Simulation summary

Within PBE0@PBE, the (1 0 0) facet of alpha-KHF$_2$ (I4/mcm, no. 140) (d$_{slab}$ = 5.6 Å) is found to have an electron affinity of 0.85 eV.

Within HSE06@PBE, the (11-20) facet of SnSi$_3$C$_4$ (P3m1, no. 156) (d$_{slab}$ = 8.0 Å) is found to have an electron affinity of 4.42 eV.

The (010) surface of TaTiO4 (Cmmm) (3.4 Å film) was studied in vdW-DF-C09, where its electron affinity equals 5.37 eV.

Within HSE06@PBE, the (0 1 0) facet of ZrGeO$_4$ (Cmmm, no. 65) (d$_{slab}$ = 16.7 Å) is found to have an electron affinity of 5.62 eV.

A sheet of rhombohedral CrCl$_3$ (R-3, no. 148) (1L) was studied in LDA, where its electron affinity equals 5.08 eV.

Within PBEsol, the (11-20) facet of Mg$_2$AsCl (R3m, no. 160) (d$_{slab}$ = 6.5 Å) is found to have an electron affinity of 3.99 eV.

Within PBE, the (0001) surface of β-Ge3N4 (P63/m) (4.7 Å film) is found to have an electron affinity of 5.77 eV.

The (1 1 0) facet of 3C-SiC (F-43m, no. 216) (H-terminated 10.8 Å slab) was studied in PBE, where its electron affinity equals 3.29 eV.

A (100) film of In$_3$PAsSb (~9 Å slab cut parallel to the {100} planes of the tetragonal parent structure) was studied in HSE06@PBE, where its electron affinity equals 3.95 eV.

A sheet of In$_2$SeS (Cm, no. 8) (2-layer-thick film) was studied in vdW-DF-cx, where its electron affinity equals 4.55 eV.

Within B3LYP, the (1 1 0) facet of Mg$_3$Zn$_2$O$_5$ (I4/mmm, no. 139) (d$_{slab}$ = 8.5 Å) is found to have an electron affinity of 1.89 eV.

A sheet of Bi2OS2 (P4/nmm) (2 layers) was studied in r2SCAN+D3(BJ), where its electron affinity equals 4.32 eV.